Relaxed structures from a DFT study of these cases:
- Au on Si's site with added H near the interface of HfO2/SiO2 on Si0.75Ge0.25(001) strained to Si
- Au on Si's site near the interface of HfO2/SiO2 on Si0.75Ge0.25(001) strained to Si

They can include metastable forms and reference structures, such as a clean host or a free molecule. Learned potentials proposed many of the starting structures, and made any amorphous part.

A periodic cell (AuGe22H5Hf33O130Si99), relaxed in HSE06:
290
Lattice="10.8885 0 0 0 10.8885 0 1.0626 -0.3853 38.1647" pbc="T T T"
O 2.806 2.764 0.1
O 8.274 8.139 0.15
Si 4.011 3.857 0.231
Si 9.443 9.265 0.208
Si 1.564 1.742 0.335
Si 1.963 7.06 0.297
Si 4.028 9.391 0.287
Si 7.171 6.982 0.406
Si 7.46 1.797 0.502
Si 9.094 3.562 0.505
Si 0.204 8.132 1.503
Si 8.477 0.044 1.638
Ge 2.787 0.055 1.554
Si 5.631 2.772 1.61
Si 3.03 5.503 1.638
Ge 5.545 8.175 1.631
Ge 8.259 5.387 1.744
Ge 10.914 2.745 1.768
Si 4.246 1.385 2.939
Ge 1.511 4.213 2.993
Si 9.767 6.79 2.962
Si 1.47 9.519 2.97
Ge 6.975 9.613 2.967
Si 6.861 4.086 3.132
Si 4.29 6.8 3.11
Si 9.721 1.286 3.177
Ge 8.356 8.157 4.347
Si 5.569 0.056 4.356
Ge 2.872 2.732 4.36
Si 8.292 2.709 4.414
Si 0.152 5.505 4.43
Si 2.863 8.197 4.358
Si 5.598 5.463 4.511
Si 0.207 10.833 4.472
Si 6.932 1.364 5.748
Si 1.516 6.854 5.743
Si 4.232 9.572 5.728
Si 1.518 1.365 5.809
Si 4.205 4.096 5.78
Si 9.67 4.096 5.758
Si 6.993 6.819 5.812
Si 9.691 9.514 5.78
Ge 8.304 0.002 7.147
Ge 5.569 2.713 7.137
Si 10.992 2.722 7.149
Ge 2.845 5.473 7.144
Si 5.607 8.225 7.098
Si 2.913 0.038 7.15
Si 8.366 5.467 7.166
Ge 11.02 8.141 7.173
Si 1.441 4.095 8.499
Ge 6.954 4.116 8.536
Si 4.254 6.886 8.454
Si 6.964 9.502 8.542
Ge 1.511 9.576 8.539
Si 4.246 1.358 8.564
Si 9.642 1.373 8.571
Si 9.677 6.79 8.604
Si 2.85 2.782 9.812
Si 5.605 5.59 9.815
Si 5.609 -0.04 9.906
Si 10.99 0.012 9.924
Ge 2.887 8.146 9.938
Ge 8.214 2.679 10.045
Si 11.025 5.411 9.952
Si 8.325 8.18 9.954
Si 1.531 1.389 11.133
Si 4.166 4.283 11.063
Si 9.645 4.084 11.316
Si 1.5 6.774 11.327
Si 6.961 6.816 11.295
Si 4.318 9.494 11.274
Si 6.905 1.15 11.438
Si 9.686 9.522 11.368
H 5.174 3.383 11.713
Ge 2.915 0.046 12.489
Ge 11.049 2.65 12.556
Si 2.991 5.531 12.669
Ge 8.326 5.48 12.726
Si 11.063 8.137 12.718
Ge 5.679 8.184 12.755
Si 8.355 -0.045 12.852
Au 6.075 2.497 13.257
Ge 1.626 4.042 13.845
Si 1.646 9.523 13.869
Si 4.342 1.119 14.031
Si 9.791 1.331 14.108
Si 9.747 6.797 14.127
Si 4.277 6.845 14.175
Si 7.18 4.221 14.405
Ge 7.063 9.494 14.364
Si 2.743 2.464 15.179
Si 0.598 0.144 15.281
Si 11.05 5.205 15.261
Si 3.258 8.666 15.344
Si 8.881 3.027 15.443
Si 5.036 10.281 15.431
Si 5.912 5.82 15.538
O 1.679 1.316 15.641
Si 8.283 7.851 15.678
O 10.101 4.028 15.941
O 6.982 6.946 16.04
H 0.961 5.897 16.297
O 3.102 3.257 16.549
O 8.327 2.187 16.736
O 11.268 10.257 16.716
H 5.254 -0.137 16.828
O 2.482 8.581 16.818
O 5.125 5.429 16.909
O 8.984 8.098 17.143
Si 1.331 9.349 17.686
O 6.561 3.58 18.012
Si 2.644 3.345 18.1
Si 7.931 2.736 18.201
O 10.123 5.922 18.16
O 1.142 3.979 18.256
Si 5.365 4.633 18.282
Si 9.852 7.503 18.383
O 11.268 8.272 18.421
O 2.705 1.867 18.716
O 9.279 3.501 18.718
O 3.892 4.149 18.778
Si 10.577 4.503 18.822
O 2.046 10.236 18.834
O 7.471 1.548 19.17
O 5.973 5.545 19.472
Si 2.11 0.732 19.675
O 9.056 7.722 19.806
O 0.602 1.228 20.039
O 6.692 10.083 20.142
Si 7.559 0.552 20.424
O 10.784 4.758 20.394
O 9.153 0.259 20.598
O 2.967 0.579 21.029
Si 6.402 5.177 20.987
Si 10.424 1.021 21.207
O 7.846 4.534 21.273
Si 9.222 7.976 21.4
Hf 6.019 8.796 21.458
O 5.297 4.153 21.618
O 6.39 6.654 21.677
O 7.106 1.197 21.823
O 3.269 5.758 21.837
O 10.373 8.946 21.787
O 10.068 2.409 22.045
Hf 9.748 4.463 21.981
O 4.176 8.226 22.048
O 7.87 8.547 22.203
O 2.867 3.147 22.339
O 9.345 6.569 22.253
O 1.579 7.708 22.312
Si 3.901 4.367 22.366
O 11.072 0.276 22.494
Si 3.037 7.189 22.536
O 5.439 10.25 22.745
Hf 3.155 1.036 22.941
O 11.294 4.801 23.32
Hf 0.721 9.234 23.296
O 2.617 9.958 23.447
Hf 7.592 6.625 23.493
Hf 6.597 0.84 23.702
O 4.908 1.931 23.742
O 1.603 1.818 23.889
O 3.853 4.598 24.02
O 6.484 5.003 23.997
Hf 10.454 1.542 24.105
O 8.87 4.859 24.115
O 8.425 1.981 24.171
O 3.364 7.208 24.209
O 5.895 7.601 24.218
Hf 1.858 3.827 24.346
Hf 4.462 9.187 24.291
O 11.477 7.826 24.823
Hf 10.435 6.031 24.894
O 10.652 10.611 24.894
O 8.738 7.436 24.951
O 6.23 10.147 25.066
O 3.724 0.33 25.236
Hf 7.516 3.604 25.181
Hf 5.054 5.914 25.158
O 11.016 3.057 25.422
O 1.385 5.48 25.625
O 6.59 1.671 25.698
Hf 4.55 2.185 25.874
O 2.726 3.002 26.061
O 5.598 4.003 26.101
Hf 2.167 7.312 26.175
O 3.718 8.77 26.19
O 6.705 6.264 26.498
O 3.764 6.021 26.674
O 8.619 9.76 26.686
O 9.796 5.99 26.77
Hf 6.837 -0.252 26.925
Hf 8.309 7.573 26.948
Hf 10.537 10.424 26.948
O 1.466 0.767 27.02
O 1.288 9.115 27.036
O 7.996 3.748 27.079
Hf 3.029 10.466 27.073
O 9.936 1.45 27.209
Hf 0.942 2.703 27.322
O 4.701 0.893 27.515
O 6.513 8.816 27.729
Hf 6.516 4.909 28.061
O 1.95 6.895 28.231
O 9.981 7.924 28.187
O 7.268 1.13 28.353
O 10.393 3.905 28.366
Hf 8.879 2.491 28.545
O 2.245 3.775 28.483
O 4.911 3.673 28.631
Hf 3.383 5.458 28.655
O 8.032 6.164 28.71
Hf 9.963 5.848 28.909
O 5.221 6.387 29.012
O 2.776 9.71 29.037
O 10.626 10.319 29.028
Hf 0.836 8.501 29.138
Hf 5.598 1.874 29.364
O 0.92 1.857 29.52
O 7.298 3.454 29.573
Hf 5.767 8.324 29.553
O 5.407 10.476 29.813
O 3.731 1.501 30.06
O 11.07 6.926 30.275
O 9.269 1.863 30.434
Hf 2.354 2.959 30.363
O 2.894 5.095 30.538
O 7.378 8.203 30.535
Hf 10.891 0.473 30.743
Hf 3.613 10.36 30.685
O 9.539 4.639 30.913
O 0.898 9.347 31.046
O 4.412 8.474 31.06
O 5.851 2.486 31.407
Hf 7.927 3.228 31.56
O 1.944 0.835 31.759
O 1.059 3.676 31.822
Si 10.579 4.483 32.127
Si 7.711 8.394 32.1
O 3.503 3.374 32.222
O 7.067 4.91 32.241
Hf 11.157 7.852 32.3
O 9.876 0.083 32.437
O 2.392 7.203 32.42
O 9.168 7.83 32.359
O 7.463 9.937 32.481
Hf 2.512 5.176 32.614
Si 4.823 2.587 32.672
O 7.81 1.692 32.792
O 11.237 5.798 32.776
O 6.503 7.577 32.914
O 3.21 9.829 32.862
O 4.246 1.108 33.04
Si 8.408 0.233 33.084
Si 2.738 0.462 33.149
O 4.725 5.941 33.099
Hf 4.051 7.942 33.122
O 9.764 3.573 33.232
Si 6.372 5.928 33.246
O 5.416 3.301 34.011
O 11.175 8.702 34.095
O 1.907 0.77 34.459
O 2.433 5.188 34.576
O 8.254 0.051 34.707
O 7.175 5.828 34.66
Si 9.969 3.416 34.891
O 3.413 7.594 34.978
O 11.494 2.868 35.235
O 8.781 2.482 35.422
O 9.614 4.889 35.435
O 9.251 7.442 35.406
O 3.47 2.511 35.491
Si 5.093 2.773 35.534
Si 10.744 8.119 35.524
Si 1.938 1.938 35.591
Si 8.473 6.041 35.621
Si 2.432 6.436 35.596
Si 7.79 1.223 35.712
O 6.18 1.551 35.66
O 11.817 6.968 35.88
O 5.415 3.76 36.792
O 10.788 9.185 36.78
O 1.84 1.24 37.047
O 2.826 5.859 37.068
O 7.847 5.973 37.116
O 8.093 0.764 37.221
H 5.742 9.581 37.246
H 10.646 3.608 37.349
O 3.968 7.919 37.986

A periodic cell (AuGe22H5Hf33O130Si99, charge -1, net moment 1 μB), relaxed in HSE06:
290
Lattice="10.8885 0 0 0 10.8885 0 1.0626 -0.3853 38.1647" pbc="T T T"
O 2.83 2.752 0.074
O 8.301 8.125 0.126
Si 4.031 3.849 0.231
Si 9.463 9.259 0.21
Si 1.587 1.734 0.336
Si 1.987 7.057 0.298
Si 4.054 9.382 0.285
Si 7.193 6.977 0.41
Si 7.484 1.79 0.5
Si 9.119 3.554 0.5
Si 0.23 8.129 1.501
Ge 2.814 0.046 1.551
Si 8.497 0.037 1.637
Si 5.657 2.763 1.606
Si 3.052 5.497 1.635
Ge 5.571 8.172 1.635
Ge 8.286 5.379 1.74
Ge 0.052 2.742 1.766
Si 4.282 1.371 2.937
Ge 1.54 4.204 2.996
Si 9.797 6.781 2.959
Si 1.5 9.51 2.971
Ge 7.004 9.604 2.974
Si 6.89 4.075 3.129
Si 4.318 6.79 3.109
Si 9.748 1.277 3.173
Ge 8.39 8.147 4.346
Si 5.599 0.04 4.367
Ge 2.918 2.728 4.353
Si 8.322 2.698 4.415
Si 0.182 5.499 4.431
Si 2.892 8.187 4.361
Si 5.628 5.452 4.508
Si 0.239 10.828 4.467
Si 4.265 9.546 5.743
Si 1.57 1.357 5.788
Si 6.961 1.356 5.754
Si 4.237 4.095 5.788
Si 9.703 4.086 5.759
Si 1.547 6.845 5.75
Si 7.025 6.807 5.806
Si 9.725 9.508 5.776
Si 2.946 0.03 7.146
Ge 8.342 -0.009 7.144
Ge 5.598 2.709 7.143
Si 11.066 2.722 7.122
Si 5.64 8.188 7.115
Ge 2.88 5.475 7.161
Si 8.389 5.458 7.164
Ge 11.052 8.136 7.174
Si 9.732 1.372 8.518
Si 1.488 4.091 8.518
Ge 6.982 4.113 8.544
Si 4.301 6.846 8.506
Si 6.989 9.489 8.534
Ge 1.553 9.564 8.54
Si 4.271 1.349 8.566
Si 9.703 6.782 8.599
Si 2.895 2.776 9.843
Si 5.671 -0.021 9.886
Si 11.024 0.002 9.912
Si 5.588 5.488 9.902
Si 8.335 8.156 9.948
Ge 8.331 2.671 9.956
Si 11.06 5.423 9.955
Ge 2.948 8.17 9.954
Si 1.555 1.38 11.135
Si 4.254 4.102 11.228
Si 6.943 1.289 11.329
Si 9.661 4.105 11.31
Si 1.543 6.792 11.319
Si 6.972 6.788 11.303
Si 9.678 9.536 11.345
Si 4.358 9.559 11.287
H 6.468 3.955 11.905
Ge 2.986 0.129 12.533
Ge 11.055 2.656 12.536
Si 3 5.509 12.667
Ge 5.685 8.186 12.737
Si 11.095 8.185 12.694
Si 8.309 0 12.776
Au 5.698 2.839 12.776
Ge 8.342 5.485 12.774
Ge 1.597 4.056 13.86
Si 1.654 9.596 13.852
Si 4.35 1.347 14.069
Si 9.752 1.333 14.057
Si 9.772 6.863 14.108
Si 4.26 6.88 14.167
Si 7.041 4.139 14.301
Ge 7.035 9.54 14.328
Si 2.663 2.465 15.213
Si 10.985 5.215 15.233
Si 0.546 0.176 15.272
Si 3.262 8.742 15.317
Si 8.78 3.012 15.368
Si 5.034 10.4 15.38
Si 5.898 5.81 15.488
Si 8.271 7.885 15.636
O 1.543 1.386 15.731
O 9.947 4.079 15.865
O 7.025 6.893 15.97
H 0.884 5.835 16.323
O 3.055 3.293 16.567
O 8.263 2.196 16.703
O 11.207 10.242 16.689
H 5.285 -0.126 16.808
O 2.485 8.634 16.804
O 5.134 5.452 16.895
O 8.938 8.122 17.135
Si 1.301 9.366 17.648
O 6.501 3.56 18.041
Si 2.606 3.386 18.104
Si 7.89 2.738 18.167
O 10.07 5.941 18.165
O 1.092 3.995 18.262
Si 5.331 4.654 18.263
Si 9.821 7.529 18.355
O 11.251 8.277 18.398
O 9.232 3.513 18.696
O 2.685 1.919 18.754
O 3.85 4.208 18.78
Si 10.525 4.518 18.802
O 1.994 10.271 18.808
O 7.476 1.536 19.148
O 5.956 5.558 19.462
Si 2.072 0.753 19.656
O 9.042 7.752 19.799
O 0.564 1.248 20.036
O 6.67 10.09 20.138
Si 7.536 0.561 20.411
O 10.734 4.76 20.384
O 9.124 0.254 20.625
O 2.922 0.577 21.02
Si 6.374 5.181 20.972
Si 10.399 1.027 21.207
O 7.815 4.542 21.285
Si 9.2 7.984 21.39
Hf 5.998 8.794 21.438
O 5.27 4.157 21.608
O 6.357 6.654 21.675
O 7.069 1.215 21.805
O 3.242 5.766 21.835
O 10.341 8.954 21.809
Hf 9.72 4.466 21.971
O 10.043 2.412 22.054
O 4.156 8.233 22.061
O 9.323 6.575 22.246
O 7.841 8.545 22.195
O 2.838 3.155 22.333
O 1.558 7.716 22.313
Si 3.876 4.373 22.355
O 11.064 0.286 22.491
Si 3.014 7.194 22.536
O 5.427 10.247 22.734
Hf 3.124 1.04 22.919
O 11.272 4.805 23.316
Hf 0.702 9.244 23.297
O 2.601 9.966 23.447
Hf 7.57 6.622 23.479
Hf 6.574 0.845 23.681
O 4.881 1.927 23.73
O 1.586 1.823 23.889
O 3.833 4.599 24.012
O 6.462 5 23.993
Hf 10.435 1.548 24.099
O 8.849 4.864 24.116
O 8.405 1.982 24.166
O 3.341 7.209 24.209
O 5.876 7.597 24.221
Hf 1.838 3.832 24.338
Hf 4.448 9.188 24.28
O 11.458 7.832 24.824
Hf 10.417 6.037 24.883
O 8.716 7.437 24.943
O 10.635 10.617 24.891
O 6.216 10.149 25.054
O 3.711 0.328 25.241
Hf 7.497 3.605 25.175
Hf 5.036 5.913 25.154
O 10.998 3.06 25.42
O 1.366 5.485 25.618
O 6.568 1.673 25.685
Hf 4.53 2.183 25.862
O 2.709 3.007 26.056
O 5.58 4.003 26.1
Hf 2.151 7.315 26.169
O 3.704 8.77 26.185
O 6.69 6.264 26.496
O 3.746 6.021 26.67
O 8.606 9.763 26.68
O 9.78 5.995 26.763
Hf 6.823 -0.247 26.911
Hf 8.294 7.574 26.938
Hf 10.525 10.425 26.944
O 1.454 0.768 27.018
O 1.277 9.117 27.033
O 7.981 3.749 27.072
Hf 3.018 10.466 27.07
O 9.926 1.451 27.206
Hf 0.932 2.705 27.316
O 4.69 0.899 27.511
O 6.498 8.822 27.721
Hf 6.504 4.911 28.057
O 1.938 6.898 28.227
O 9.968 7.928 28.18
O 7.257 1.134 28.341
O 10.382 3.908 28.358
Hf 8.869 2.494 28.539
O 2.233 3.78 28.478
O 4.9 3.679 28.635
Hf 3.372 5.462 28.651
O 8.02 6.165 28.705
Hf 9.951 5.852 28.902
O 5.21 6.393 29.006
O 2.767 9.71 29.036
O 10.616 10.322 29.025
Hf 0.825 8.503 29.134
Hf 5.589 1.876 29.358
O 0.914 1.861 29.516
Hf 5.759 8.329 29.547
O 7.291 3.456 29.568
O 5.401 10.481 29.81
O 3.723 1.502 30.053
O 11.06 6.926 30.267
O 9.262 1.863 30.426
Hf 2.349 2.963 30.358
O 2.886 5.097 30.533
O 7.371 8.204 30.528
Hf 10.886 0.476 30.738
Hf 3.607 10.362 30.683
O 9.535 4.638 30.908
O 0.889 9.347 31.042
O 4.408 8.477 31.053
O 5.845 2.487 31.4
Hf 7.921 3.23 31.557
O 1.938 0.833 31.754
O 1.055 3.674 31.818
Si 10.574 4.481 32.123
Si 7.707 8.394 32.093
O 3.5 3.374 32.217
O 7.064 4.913 32.235
O 9.164 7.83 32.347
Hf 11.154 7.852 32.301
O 9.871 0.086 32.43
O 2.39 7.202 32.414
O 7.461 9.938 32.472
Hf 2.508 5.175 32.615
Si 4.82 2.586 32.668
O 7.804 1.69 32.781
O 11.234 5.797 32.769
O 6.501 7.578 32.908
O 3.204 9.827 32.855
O 4.242 1.103 33.023
Si 8.403 0.234 33.08
Si 2.733 0.461 33.145
O 4.725 5.941 33.094
Hf 4.048 7.94 33.121
O 9.761 3.571 33.226
Si 6.372 5.928 33.245
O 5.419 3.295 34.005
O 11.172 8.703 34.089
O 1.907 0.769 34.456
O 2.437 5.188 34.57
O 8.252 0.049 34.699
O 7.179 5.829 34.655
Si 9.973 3.413 34.89
O 3.41 7.594 34.969
O 11.499 2.865 35.221
O 8.782 2.478 35.408
O 9.617 4.889 35.423
O 9.253 7.442 35.392
O 3.474 2.511 35.473
Si 5.098 2.77 35.534
Si 10.745 8.119 35.524
O 6.184 1.545 35.65
Si 1.944 1.936 35.592
Si 8.476 6.042 35.623
Si 2.434 6.434 35.598
Si 7.795 1.219 35.714
O 11.816 6.961 35.862
O 5.428 3.759 36.783
O 10.802 9.184 36.773
O 1.854 1.237 37.043
O 2.833 5.86 37.063
O 7.855 5.972 37.113
O 8.108 0.759 37.214
H 5.767 9.568 37.24
H 10.663 3.591 37.336
O 4 7.905 37.969
